Computed values

When an O atom (bonded to 1 Ga and 2 Zn; 2.27 Å from the defect) at an O vacancy (charge +2; the missing O was bonded to 1 In and 3 Zn; nearest metals Zn at 2.2 Å, In at 2.2 Å, Zn at 2.3 Å, Zn at 2.3 Å and In at 2.8 Å) in a-In–Ga–Zn–O with cation ratio In:Ga:Zn = 5:1:3 is calculated with r2SCAN (remark: not checked against measurements; a learned potential made the glass; without the cell's charged background, about 0.2 eV higher per unit of positive charge; with the core hole its sign may differ), the initial-state chemical shift of the O 1s binding energy from its mean in the defect-free film is 0.28 eV and the O 1s binding energy shift without final-state effects, relative to the same atom in the absence of the defect is 0.46 eV.

We ran r2SCAN on an O atom (bonded to 4 Zn; 3.47 Å from the defect) at an O vacancy (charge 0; the missing O was bonded to 1 Ga and 2 Zn; nearest metals Ga at 1.4 Å, Zn at 1.5 Å, Zn at 2.1 Å, Zn at 3.1 Å and In at 3.5 Å) in a-In–Ga–Zn–O with cation ratio In:Ga:Zn = 2:1:3 (remark: not checked against measurements; a learned potential made the glass; with the core hole its sign may differ) and found that its initial-state chemical shift of the O 1s binding energy from its mean in the defect-free film is -0.27 eV and its O 1s binding energy shift without final-state effects, relative to the same atom in the absence of the defect is -0.01 eV.

When an O atom (bonded to 2 In and 1 Zn; 2.80 Å from the defect) at interstitial H (charge -1; as H on metal; nearest metals Ga at 1.7 Å, Zn at 1.8 Å, Ga at 2.7 Å, Ga at 3.1 Å and In at 3.2 Å) in amorphous In-Ga-Zn oxide (In:Ga:Zn = 2:3:1) is calculated with r2SCAN (remark: not checked against measurements; a learned potential made the glass; usually not the lowest form at this charge; without the cell's charged background, about 0.2 eV higher per unit of positive charge; with the core hole its sign may differ), the initial-state chemical shift of the O 1s binding energy from its mean in the defect-free film is -0.75 eV and the O 1s binding energy shift without final-state effects, relative to the same atom in the absence of the defect is -0.18 eV.

We ran r2SCAN on an O atom (bonded to 2 Ga; 3.18 Å from the defect) at an O vacancy (charge +2; the missing O was bonded to 3 Ga; nearest metals Ga at 1.6 Å, Ga at 2.5 Å, Ga at 2.7 Å, Ga at 3.2 Å and Ga at 3.3 Å) in Ga2O3 with an amorphous structure (remark: not checked against measurements; a learned potential made the glass; without the cell's charged background, about 0.2 eV higher per unit of positive charge; with the core hole its sign may differ) and found that its initial-state chemical shift of the O 1s binding energy from its mean in the defect-free film is -0.84 eV and its O 1s binding energy shift without final-state effects, relative to the same atom in the absence of the defect is -0.38 eV.

When an O atom (neighbours Ga at 1.86 Å (which has 4 O), In at 2.11 Å (5 O), In at 2.11 Å (6 O); 2.78 Å from the defect) at an O vacancy (charge +2; the missing O was bonded to 3 In and 1 Ga; nearest metals In at 2.4 Å, Ga at 2.5 Å, In at 2.5 Å, In at 2.6 Å and Ga at 3.3 Å) in amorphous In-Ga oxide (In:Ga = 2:1) is calculated with r2SCAN (remark: not checked against measurements; a learned potential made the glass; includes a lasting rearrangement of the glass; without the cell's charged background, about 0.2 eV higher per unit of positive charge; with the core hole its sign may differ), the initial-state chemical shift of the O 1s binding energy from its mean in the defect-free film is 0.42 eV and the O 1s binding energy shift without final-state effects, relative to the same atom in the absence of the defect is 0.57 eV.

When an O atom (bonded to 2 Ga and 2 Zn; 2.10 Å from the defect) at interstitial H (charge +1; as a hydroxyl; nearest metals Ga at 2.3 Å, Zn at 2.6 Å, Zn at 2.6 Å, Ga at 3.0 Å and Zn at 3.3 Å) in amorphous Ga-Zn oxide (Ga:Zn = 2:1) is calculated with r2SCAN (remark: not checked against measurements; a learned potential made the glass; without the cell's charged background, about 0.2 eV higher per unit of positive charge; with the core hole its sign may differ), the initial-state chemical shift of the O 1s binding energy from its mean in the defect-free film is -0.07 eV and the O 1s binding energy shift without final-state effects, relative to the same atom in the absence of the defect is 0.00 eV.

We ran r2SCAN on an O atom (bonded to 1 In and 2 Ga; 2.72 Å from the defect) at an O vacancy (charge 0; the missing O was bonded to 1 In and 2 Ga; nearest metals Ga at 1.6 Å, Ga at 2.1 Å, In at 2.2 Å, Ga at 3.0 Å and Ga at 3.3 Å) in amorphous In-Ga oxide (In:Ga = 1:5) (remark: not checked against measurements; a learned potential made the glass; with the core hole its sign may differ) and found that its initial-state chemical shift of the O 1s binding energy from its mean in the defect-free film is -0.23 eV and its O 1s binding energy shift without final-state effects, relative to the same atom in the absence of the defect is 0.33 eV.

We ran r2SCAN on an O atom (bonded to 2 In and 1 Ga; 3.81 Å from the defect) at interstitial H (charge -1; as a hydroxyl; nearest metals Ga at 2.3 Å, Ga at 2.5 Å, In at 2.5 Å, Ga at 2.9 Å and In at 3.0 Å) in amorphous indium-gallium oxide (1:2 In:Ga) (remark: not checked against measurements; a learned potential made the glass; metals trap two of the electrons, and in HSE06 such forms are almost never as stable as charge +1; includes a lasting rearrangement of the glass; without the cell's charged background, about 0.2 eV higher per unit of positive charge; with the core hole its sign may differ) and found that its initial-state chemical shift of the O 1s binding energy from its mean in the defect-free film is -0.48 eV and its O 1s binding energy shift without final-state effects, relative to the same atom in the absence of the defect is 0.00 eV.

When an O atom (neighbours Zn at 1.95 Å (which has 4 O), Zn at 1.98 Å (4 O), In at 2.04 Å (5 O), Zn at 2.06 Å (4 O); 3.08 Å from the defect) at an O vacancy with one H 3.9 Å away (charge -1; as H on metal; the missing O was bonded to 1 In and 3 Zn; the metals nearest to the vacant site are In at 1.7 Å, Zn at 1.8 Å, In at 2.4 Å, In at 2.5 Å and Zn at 3.2 Å) in amorphous indium-zinc oxide (1:2 In:Zn) is calculated with r2SCAN (remark: not checked against measurements; a learned potential made the glass; it may ionize in a larger cell; metals trap two of the electrons, and in HSE06 such forms are almost never as stable as charge +1; includes a lasting rearrangement of the glass; without the cell's charged background, about 0.2 eV higher per unit of positive charge; with the core hole its sign may differ), the initial-state chemical shift of the O 1s binding energy from its mean in the defect-free film is -0.27 eV and the O 1s binding energy shift without final-state effects, relative to the same atom in the absence of the defect is -0.64 eV.

When an O atom (bonded to 3 Ga; 3.33 Å from the defect) at interstitial H (charge -1; as a hydroxyl; nearest metals Ga at 2.5 Å, Zn at 2.5 Å, In at 3.0 Å, In at 3.0 Å and Ga at 3.0 Å) in amorphous In-Ga-Zn oxide (In:Ga:Zn = 1:3:6) is calculated with r2SCAN (remark: not checked against measurements; a learned potential made the glass; it may ionize in a larger cell; metals trap two of the electrons, and in HSE06 such forms are almost never as stable as charge +1; without the cell's charged background, about 0.2 eV higher per unit of positive charge; with the core hole its sign may differ), the initial-state chemical shift of the O 1s binding energy from its mean in the defect-free film is 0.40 eV and the O 1s binding energy shift without final-state effects, relative to the same atom in the absence of the defect is 0.04 eV.

When an O atom (bonded to 3 In; 2.72 Å from the defect) at interstitial H (charge -1; as H on metal; nearest metals In at 1.9 Å, In at 2.0 Å, In at 2.8 Å, In at 3.3 Å and In at 3.6 Å) in In2O3 with an amorphous structure is calculated with r2SCAN (remark: not checked against measurements; a learned potential made the glass; usually not the lowest form at this charge; without the cell's charged background, about 0.2 eV higher per unit of positive charge; with the core hole its sign may differ), the initial-state chemical shift of the O 1s binding energy from its mean in the defect-free film is -0.41 eV and the O 1s binding energy shift without final-state effects, relative to the same atom in the absence of the defect is -0.19 eV.

When an O atom (bonded to 3 In and 1 Zn; 3.26 Å from the defect) at an O vacancy holding one H (charge +1; as H on metal; the missing O was bonded to 4 In; nearest metals In at 2.1 Å, In at 2.2 Å, In at 2.2 Å, In at 2.4 Å and In at 3.8 Å) in amorphous indium-zinc oxide (5:1 In:Zn) is calculated with r2SCAN (remark: not checked against measurements; a learned potential made the glass; includes a lasting rearrangement of the glass; without the cell's charged background, about 0.2 eV higher per unit of positive charge; with the core hole its sign may differ), the initial-state chemical shift of the O 1s binding energy from its mean in the defect-free film is -0.02 eV and the O 1s binding energy shift without final-state effects, relative to the same atom in the absence of the defect is 0.07 eV.

When an O atom (bonded to 2 Ga and 1 Zn; 2.24 Å from the defect) at interstitial H (charge -1; as a hydroxyl; nearest metals Ga at 2.4 Å, Ga at 2.7 Å, Ga at 2.7 Å, In at 2.7 Å and In at 2.8 Å) in a-In–Ga–Zn–O with cation ratio In:Ga:Zn = 1:3:2 is calculated with r2SCAN (remark: not checked against measurements; a learned potential made the glass; metals trap two of the electrons, and in HSE06 such forms are almost never as stable as charge +1; without the cell's charged background, about 0.2 eV higher per unit of positive charge; with the core hole its sign may differ), the initial-state chemical shift of the O 1s binding energy from its mean in the defect-free film is 0.00 eV and the O 1s binding energy shift without final-state effects, relative to the same atom in the absence of the defect is 0.16 eV.

We ran r2SCAN on an O atom (bonded to 3 In and 1 Zn; 2.96 Å from the defect) at an O vacancy (charge +2; the missing O was bonded to 2 In and 1 Zn; nearest metals Zn at 2.2 Å, In at 2.3 Å, In at 2.9 Å, Ga at 3.0 Å and In at 3.6 Å) in a-In–Ga–Zn–O with cation ratio In:Ga:Zn = 10:1:1 (remark: not checked against measurements; a learned potential made the glass; without the cell's charged background, about 0.2 eV higher per unit of positive charge; with the core hole its sign may differ) and found that its initial-state chemical shift of the O 1s binding energy from its mean in the defect-free film is 0.38 eV and its O 1s binding energy shift without final-state effects, relative to the same atom in the absence of the defect is 0.32 eV.

When an O atom (bonded to 2 Ga and 1 Zn; 3.36 Å from the defect) at interstitial H (charge -1; as a hydroxyl; nearest metals Ga at 2.4 Å, Ga at 2.6 Å, Ga at 2.7 Å, Zn at 3.0 Å and Ga at 3.2 Å) in amorphous gallium-zinc oxide (5:1 Ga:Zn) is calculated with r2SCAN (remark: not checked against measurements; a learned potential made the glass; metals trap two of the electrons; without the cell's charged background, about 0.2 eV higher per unit of positive charge; with the core hole its sign may differ), the initial-state chemical shift of the O 1s binding energy from its mean in the defect-free film is -0.38 eV and the O 1s binding energy shift without final-state effects, relative to the same atom in the absence of the defect is 0.06 eV.

When an O atom (bonded to 4 In; 3.66 Å from the defect) at an O vacancy holding two H (charge +2; as one H on metal and a hydroxyl; the missing O was bonded to 4 In; nearest metals In at 2.2 Å, In at 2.2 Å, In at 2.2 Å, In at 2.7 Å and In at 3.8 Å) in amorphous indium-gallium oxide (3:1 In:Ga) is calculated with r2SCAN (remark: not checked against measurements; a learned potential made the glass; without the cell's charged background, about 0.2 eV higher per unit of positive charge; with the core hole its sign may differ), the initial-state chemical shift of the O 1s binding energy from its mean in the defect-free film is 0.55 eV and the O 1s binding energy shift without final-state effects, relative to the same atom in the absence of the defect is 0.41 eV.

We ran r2SCAN on an O atom (bonded to 3 In; to 4 In without the defect; 2.91 Å from the defect) at interstitial H (charge -1; as H on metal; nearest metals In at 1.9 Å, In at 2.0 Å, In at 2.7 Å, In at 2.9 Å and In at 3.5 Å) in a-In–Ga–Zn–O with cation ratio In:Ga:Zn = 4:1:1 (remark: not checked against measurements; a learned potential made the glass; usually not the lowest form at this charge; without the cell's charged background, about 0.2 eV higher per unit of positive charge; with the core hole its sign may differ) and found that its initial-state chemical shift of the O 1s binding energy from its mean in the defect-free film is -0.14 eV and its O 1s binding energy shift without final-state effects, relative to the same atom in the absence of the defect is -0.27 eV.

We ran r2SCAN on an O atom (bonded to 2 In, 1 Ga and 1 Zn; 3.84 Å from the defect) at an O vacancy (charge +2; the missing O was bonded to 1 In, 1 Ga and 1 Zn; nearest metals Ga at 2.4 Å, In at 2.5 Å, Zn at 2.6 Å, Ga at 2.8 Å and Zn at 3.3 Å) in underdense amorphous InGaZnO4 of density 5.24 g/cm³ (remark: not checked against measurements; a learned potential made the glass; without the cell's charged background, about 0.2 eV higher per unit of positive charge; with the core hole its sign may differ) and found that its initial-state chemical shift of the O 1s binding energy from its mean in the defect-free film is 0.39 eV and its O 1s binding energy shift without final-state effects, relative to the same atom in the absence of the defect is 0.18 eV.

When an O atom (bonded to 1 In and 2 Ga; 3.41 Å from the defect) at interstitial H (charge -1; as a hydroxyl; nearest metals Zn at 2.3 Å, Zn at 2.4 Å, Ga at 2.6 Å, Zn at 2.8 Å and Ga at 3.1 Å) in amorphous In-Ga-Zn oxide (In:Ga:Zn = 1:2:1) is calculated with r2SCAN (remark: not checked against measurements; a learned potential made the glass; metals trap two of the electrons, and in HSE06 such forms are almost never as stable as charge +1; without the cell's charged background, about 0.2 eV higher per unit of positive charge; with the core hole its sign may differ), the initial-state chemical shift of the O 1s binding energy from its mean in the defect-free film is 0.50 eV and the O 1s binding energy shift without final-state effects, relative to the same atom in the absence of the defect is 0.04 eV.

We ran r2SCAN on an O atom (bonded to 1 In, 1 Ga and 2 Zn; 3.03 Å from the defect) at interstitial H (charge -1; as H on metal; nearest metals Ga at 1.7 Å, Zn at 1.8 Å, Zn at 2.3 Å, Ga at 2.4 Å and Ga at 3.5 Å) in amorphous In-Ga-Zn oxide (In:Ga:Zn = 1:1:2) (remark: not checked against measurements; a learned potential made the glass; usually not the lowest form at this charge; without the cell's charged background, about 0.2 eV higher per unit of positive charge; with the core hole its sign may differ) and found that its initial-state chemical shift of the O 1s binding energy from its mean in the defect-free film is 0.00 eV and its O 1s binding energy shift without final-state effects, relative to the same atom in the absence of the defect is -0.18 eV.

We ran r2SCAN on an O atom (bonded to 1 In and 2 Zn; to 1 In and 3 Zn without the defect; 1.87 Å from the defect) at an O vacancy (charge +2; the missing O was bonded to 1 In and 3 Zn; nearest metals Zn at 1.8 Å, Zn at 2.0 Å, Zn at 2.2 Å, In at 2.4 Å and Ga at 3.5 Å) in amorphous In-Ga-Zn oxide (In:Ga:Zn = 1:1:4) (remark: not checked against measurements; a learned potential made the glass; without the cell's charged background, about 0.2 eV higher per unit of positive charge; with the core hole its sign may differ) and found that its initial-state chemical shift of the O 1s binding energy from its mean in the defect-free film is 0.60 eV and its O 1s binding energy shift without final-state effects, relative to the same atom in the absence of the defect is 0.40 eV.

We ran r2SCAN on an O atom (bonded to 1 In and 2 Ga; 3.65 Å from the defect) at an O vacancy holding one H (charge -1; as H on metal; the missing O was bonded to 4 In; nearest metals In at 2.0 Å, In at 2.1 Å, In at 2.3 Å, In at 2.4 Å and In at 3.8 Å) in amorphous indium-gallium oxide (1:1 In:Ga) (remark: not checked against measurements; a learned potential made the glass; it may ionize in a larger cell; metals trap two of the electrons, and in HSE06 such forms are almost never as stable as charge +1; without the cell's charged background, about 0.2 eV higher per unit of positive charge; with the core hole its sign may differ) and found that its initial-state chemical shift of the O 1s binding energy from its mean in the defect-free film is -0.29 eV and its O 1s binding energy shift without final-state effects, relative to the same atom in the absence of the defect is -0.34 eV.

When an O atom (bonded to 2 In and 2 Zn; 2.97 Å from the defect) at interstitial H (charge -1; as a hydroxyl; nearest metals Ga at 2.4 Å, In at 2.4 Å, Ga at 2.5 Å, Zn at 2.6 Å and Ga at 2.7 Å) in a-In–Ga–Zn–O with cation ratio In:Ga:Zn = 1:4:1 is calculated with r2SCAN (remark: not checked against measurements; a learned potential made the glass; metals trap two of the electrons, and in HSE06 such forms are almost never as stable as charge +1; without the cell's charged background, about 0.2 eV higher per unit of positive charge; with the core hole its sign may differ), the initial-state chemical shift of the O 1s binding energy from its mean in the defect-free film is -0.07 eV and the O 1s binding energy shift without final-state effects, relative to the same atom in the absence of the defect is -0.26 eV.

We ran r2SCAN on an O atom (bonded to 3 In and 1 Zn; 3.84 Å from the defect) at an O vacancy with one H 3.3 Å away (charge -1; as H on metal; the missing O was bonded to 2 In and 2 Zn; the metals nearest to the vacant site are In at 1.6 Å, Zn at 1.8 Å, Zn at 2.0 Å, Zn at 2.3 Å and Zn at 3.6 Å) in a-In–Ga–Zn–O with cation ratio In:Ga:Zn = 5:1:6 (remark: not checked against measurements; a learned potential made the glass; it may ionize in a larger cell; metals trap two of the electrons, and in HSE06 such forms are almost never as stable as charge +1; without the cell's charged background, about 0.2 eV higher per unit of positive charge; with the core hole its sign may differ) and found that its initial-state chemical shift of the O 1s binding energy from its mean in the defect-free film is 0.05 eV and its O 1s binding energy shift without final-state effects, relative to the same atom in the absence of the defect is -0.03 eV.

When an O atom (bonded to 2 In and 2 Zn; 3.18 Å from the defect) at an O vacancy holding two H (charge +2; as one H on metal and a hydroxyl; the missing O was bonded to 3 In and 1 Zn; nearest metals Zn at 1.8 Å, In at 2.2 Å, In at 2.3 Å, In at 2.8 Å and In at 3.0 Å) in amorphous indium-zinc oxide (1:1 In:Zn) is calculated with r2SCAN (remark: not checked against measurements; a learned potential made the glass; without the cell's charged background, about 0.2 eV higher per unit of positive charge; with the core hole its sign may differ), the initial-state chemical shift of the O 1s binding energy from its mean in the defect-free film is -0.22 eV and the O 1s binding energy shift without final-state effects, relative to the same atom in the absence of the defect is 0.17 eV.

When an O atom (bonded to 2 In and 2 Zn; to 1 In and 3 Zn without the defect; 3.61 Å from the defect) at interstitial H (charge +1; as a hydroxyl; nearest metals Zn at 2.4 Å, Zn at 2.4 Å, Zn at 2.5 Å, Zn at 2.5 Å and In at 3.0 Å) in amorphous indium-zinc oxide (1:3 In:Zn) is calculated with r2SCAN (remark: not checked against measurements; a learned potential made the glass; includes a lasting rearrangement of the glass; without the cell's charged background, about 0.2 eV higher per unit of positive charge; with the core hole its sign may differ), the initial-state chemical shift of the O 1s binding energy from its mean in the defect-free film is -0.42 eV and the O 1s binding energy shift without final-state effects, relative to the same atom in the absence of the defect is -0.58 eV.

We ran r2SCAN on an O atom (bonded to 3 Ga; 3.37 Å from the defect) at interstitial H (charge +1; as a hydroxyl; nearest metals Zn at 2.5 Å, Ga at 2.5 Å, Ga at 2.5 Å, Ga at 2.6 Å and Zn at 2.8 Å) in amorphous gallium-zinc oxide (1:1 Ga:Zn) (remark: not checked against measurements; a learned potential made the glass; includes a lasting rearrangement of the glass; without the cell's charged background, about 0.2 eV higher per unit of positive charge; with the core hole its sign may differ) and found that its initial-state chemical shift of the O 1s binding energy from its mean in the defect-free film is 0.24 eV and its O 1s binding energy shift without final-state effects, relative to the same atom in the absence of the defect is -0.24 eV.

When an O atom (bonded to 1 In and 2 Ga; to 2 In and 2 Ga without the defect; 3.22 Å from the defect) at interstitial H (charge -1; as a hydroxyl; nearest metals Ga at 2.4 Å, In at 2.8 Å, In at 3.0 Å, In at 3.2 Å and Ga at 3.2 Å) in a-In–Ga–Zn–O with cation ratio In:Ga:Zn = 3:2:1 is calculated with r2SCAN (remark: not checked against measurements; a learned potential made the glass; it may ionize in a larger cell; metals trap two of the electrons, and in HSE06 such forms are almost never as stable as charge +1; includes a lasting rearrangement of the glass; without the cell's charged background, about 0.2 eV higher per unit of positive charge; with the core hole its sign may differ), the initial-state chemical shift of the O 1s binding energy from its mean in the defect-free film is 0.22 eV and the O 1s binding energy shift without final-state effects, relative to the same atom in the absence of the defect is -0.48 eV.

When an O atom (bonded to 2 In and 1 Ga; 3.66 Å from the defect) at an O vacancy holding one H (charge -1; as H on metal; the missing O was bonded to 2 In and 1 Ga; nearest metals Ga at 1.6 Å, In at 1.6 Å, In at 2.8 Å, Ga at 3.2 Å and Zn at 3.5 Å) in amorphous In-Ga-Zn oxide (In:Ga:Zn = 2:1:2) is calculated with r2SCAN (remark: not checked against measurements; a learned potential made the glass; it may ionize in a larger cell; metals trap two of the electrons, and in HSE06 such forms are almost never as stable as charge +1; without the cell's charged background, about 0.2 eV higher per unit of positive charge; with the core hole its sign may differ), the initial-state chemical shift of the O 1s binding energy from its mean in the defect-free film is 0.16 eV and the O 1s binding energy shift without final-state effects, relative to the same atom in the absence of the defect is 0.18 eV.

When an O atom (bonded to 1 Ga and 3 Zn; 3.96 Å from the defect) at interstitial H (charge -1; as a hydroxyl; nearest metals Zn at 2.2 Å, Zn at 2.4 Å, Zn at 2.4 Å, Zn at 2.5 Å and Zn at 2.6 Å) in amorphous gallium-zinc oxide (1:2 Ga:Zn) is calculated with r2SCAN (remark: not checked against measurements; a learned potential made the glass; metals trap two of the electrons, and in HSE06 such forms are almost never as stable as charge +1; includes a lasting rearrangement of the glass; without the cell's charged background, about 0.2 eV higher per unit of positive charge; with the core hole its sign may differ), the initial-state chemical shift of the O 1s binding energy from its mean in the defect-free film is -0.28 eV and the O 1s binding energy shift without final-state effects, relative to the same atom in the absence of the defect is -0.29 eV.